| crystal | space group | case | functional | remark | result |
|---|---|---|---|---|---|
| Ta_i in amorphous W<sub>39</sub>Si<sub>23</sub>N<sub>38</sub> | - | seeded in the largest open-volume sites and relaxed, site-averaged | DFT-r2SCAN | a learned potential made the glass | net Bader charge on Ta at the saddle point of the lowest-barrier jump 1.87 e; V<sub>B</sub>(Ta) at the TS of the lowest-E<sub>a</sub> hop 13.0 Å^3; magnetic moment of Ta at the saddle point of the lowest-barrier hop 0 μ_B; distance from Ta to its nearest atom at the easiest hop's saddle 2.05 Å |
| Ta_i in amorphous Ti<sub>38</sub>B<sub>25</sub>N<sub>37</sub> | - | seeded in the largest open-volume sites and relaxed, site-averaged | DFT-r2SCAN | a learned potential made the glass | net Bader charge on Ta at the saddle point of the lowest-barrier jump 1.49 e; V<sub>B</sub>(Ta) at the TS of the lowest-E<sub>a</sub> hop 14.0 Å^3; magnetic moment of Ta at the saddle point of the lowest-barrier hop 0 μ_B; distance from Ta to its nearest atom at the easiest hop's saddle 2.03 Å |
| TaN(100) (cubic, clean, distorted) | - | surface Ta atom (bonded to 5 N, and to N of the adsorbate; 0.6 Å below the adsorbate-free surface's top heavy atom) beside intact adsorbed HNMe2, surface coverage 0.65 nm⁻² | r2SCAN on r2SCAN+rVV10 geometries | the thin slab distorts; the surface is metastable, as it has a lower form | ground-state Bader charge of Ta 1.86 e; final-state partial charge on Ta from Bader analysis, including the charge of the core hole 1.35 e |
| NbSi2 | P6222 | Ta on Si's site | DFT-r2SCAN | - | q<sub>Bader</sub>(Ta) 0.68 e; local magnetic moment on Ta 0 μ_B; trace of the relaxation volume tensor 8.1 Å^3; nearest Ta–Si separation 2.65 Å; nearest Ta–Nb separation 2.70 Å |
| hexagonal NbN | #187 | tantalum-for-niobium substitution | DFT-r2SCAN | - | q<sub>Bader</sub>(Ta) 1.75 e; local magnetic moment on Ta 0 μ_B; trace of the relaxation volume tensor -0.1 Å^3; nearest Ta–N separation 2.21 Å |
| bare Ge(100), with buckled dimers (p(2×2)) | - | Ta atom (in C8H24N4Ta; bonded to 4 N, and to Ge of the surface) of the adsorbed product of the step Ta(NMe2)5 → Ta(NMe2)4* + NMe2*, coverage 0.78 per nm² | r2SCAN on r2SCAN+rVV10 geometries | the product may have lower forms; less sure, as electrons probably drifted into a level that the hole pulls down | final-state partial charge on Ta from Bader analysis, including the charge of the core hole 1.90 e; extra electrons in the adsorbate's Bader volumes with the core hole relative to the ground state (overestimate of charge transfer) 0.66 |
| cubic WN | #221 | diffusion of interstitial tantalum | DFT-r2SCAN | - | Bader charge on Ta at the saddle point 1.86 e; magnetic moment of Ta at the transition state 0 μ_B; V<sub>rel</sub> (saddle point) 20.6 Å^3; shortest Ta–N separation in the transition-state geometry 2.05 Å |
| Ti3SiC2 | P63/mmc | Ta migration by the interstitial mechanism | DFT-r2SCAN | - | Bader charge on Ta at the saddle point -0.11 e; magnetic moment of Ta at the transition state 0 μ_B; V<sub>rel</sub> (saddle point) 17.2 Å^3; shortest Ta–Si separation in the transition-state geometry 2.59 Å; shortest Ta–Ti separation in the transition-state geometry 2.59 Å |
| orthorhombic IrSi | #62 | diffusion of interstitial tantalum, short axis b, intermediate axis a, long axis c | DFT-r2SCAN | - | Bader charge on Ta at the saddle point 1.60 e; magnetic moment of Ta at the transition state 0 μ_B; V<sub>rel</sub> (saddle point) 24.6 Å^3; shortest Ta–Ir separation in the transition-state geometry 2.43 Å; shortest Ta–Si separation in the transition-state geometry 2.49 Å |
| bare Ta(110) | - | surface Ta atom (bonded to H and 10 Ta, and to C and Pt of the adsorbate; level with the adsorbate-free surface's top heavy atom) beside reacted Pt(MeCp)Me3 (split into C8H13Pt (on Ta) and CH3 (on Ta)), coverage 0.81 per nm² | r2SCAN on r2SCAN+rVV10 geometries | other products may be lower | ground-state Bader charge of Ta 0.28 e; final-state partial charge on Ta from Bader analysis, including the charge of the core hole -0.47 e |
| cubic ScAl | #221 | tantalum diffusion via vacancies, replacing scandium, with a scandium-site vacancy as its partner | DFT-r2SCAN | - | Bader charge of Ta in the lowest-energy configuration -0.61 e; m_Ta, lowest-energy state 0 μ_B; defect relaxation volume in the ground state -17.8 Å^3; minimum Ta-Al distance in the ground state 2.82 Å; minimum Ta-Sc distance in the ground state 3.25 Å |
| Ta_Ti in a-TiB<sub>2</sub> | - | arithmetic mean over sites | DFT-r2SCAN | a learned potential made the glass | QTAIM charge of Ta 1.26 e; volume assigned to tantalum by Bader partitioning of the charge density 13.4 Å^3; Ta magnetic moment 0 μ_B; first-neighbour distance of the Ta atom 2.29 Å |